{"formula": "In2SbTe", "sg": "P4/mmm", "xc": "r2SCAN+rVV10", "bulk modulus [GPa]": 55}
{"formula": "Bi6AgPt", "sg": "R-3", "xc": "r2SCAN+rVV10", "elastic constant (C15) [GPa]": -2.9}
{"formula": "Ir2NiFe", "sg": "I-4m2", "xc": "DFT-r2SCAN", "interband ε2 (3 eV)": 22, "interband ε2 (5 eV)": 6.6}
{"formula": "HfTiPd4", "sg": "C2/m", "xc": "DFT-r2SCAN", "wavelength (dip in reflectance) [nm]": 690, "reflectance (dip in reflectance) [%]": 41}